Computed values

1. CsRbAgP (Ama2): r²SCAN with spin–orbit coupling valence-band spin-splitting energy 0.00 meV, valence-band spin-splitting strength α$_{v}$ 0.05 eV Å, conduction-band spin splitting 0.00 meV